Computed values

Within r2SCAN, a vacant In site adjacent to Al substituting for Ga in indium gallium zinc oxide (#10) (Ga and Zn ordered in rows, charge -3, on the In site with 6 O at 2.15 to 2.21 Å) is found to have a Q_Zn (Bader, single atom at r = 4.2 Å from the defect centre) of 1.32 e, a Q_In (Bader, single atom at r = 4.3 Å from the defect centre) of 1.94 e, a Q_Ga (Bader, single atom at r = 4.7 Å from the defect centre) of 1.92 e and a Q_Zn (Bader, single atom at r = 4.8 Å from the defect centre) of 1.33 e.

Within r2SCAN on r2SCAN+rVV10 geometries, a surface Zn atom (bonded to 3 O; 0.3 Å below the surface's top heavy atom; one of 8 alike) of bare wurtzite ZnO(10-10) is found to have a ground-state Bader charge of Zn of 1.22 e and a final-state Bader charge of Zn, including the core-hole charge of 1.78 e.